Calculated properties

With r2SCAN+U, we obtain for YCu3Ti4O12 [#204] a saturation magnetic polarisation Js of 0.11 T and a degree of spin polarisation at the Fermi energy of -100 %.
Calculations on KAc(NH2)4 [#15] with r2SCAN yield a n(K 3p) per atom summed over filled states of 6.0, a VBM-referenced center of mass of the occupied K 3p partial DOS of -12.83 eV, a n(Ac 6d) per atom summed over filled states of 1.1, a VBM-referenced center of mass of the occupied Ac 6d partial DOS of -2.24 eV, a n(Ac 5f) per atom summed over filled states of 0.4 and a VBM-referenced center of mass of the occupied Ac 5f partial DOS of -1.79 eV.
Calculations on ZrPd4In3 [#123] with r2SCAN yield a size of the Pd NMR quadrupolar coupling CQ of 26.5 MHz and a position of the highest-frequency peak in the palladium NQR spectrum of 7.05 MHz.
Calculations on LaPt2Sb2 [#129] with r2SCAN yield a CIELAB lightness L* of 76, an a* (CIELAB colour) of -2, a b* coordinate in CIELAB colour space of 3 and a chroma (C*ab) of 4.
With r2SCAN+rVV10 shifted to the HSE06 gap, we obtain for C13H20O3 [#2] a direct optical absorption onset E_onset at 1 μm⁻¹ of 5.18 eV, a calculated absorption onset energy minus bandgap of 0.07 eV, a direct optical absorption onset E_onset at 10 μm⁻¹ of 6.13 eV, a linear absorption coefficient (direct transitions, 589 nm) of 0.00 per μm and a maximum theoretical PV efficiency for a 0.5-micrometer-thick absorber (direct absorption only) of 0.0 %.
Calculations on CaAu2Ge [#63] with r2SCAN yield a density of electronic states at εF of 0.33 per eV per atom.
Calculations on Y3Au2Zn4 [#12] with r2SCAN yield a hyperbolic bandwidth of 0.00 eV and an interband ε2 averaged over 800–2500 nm of 36.
With r2SCAN, we obtain for BaMgCuGa [R3m] a (ρλ)_max (worst transport axis) of 27.1 ×10⁻¹⁶ Ω m² and a spin polarization P of the electric current of 15 %.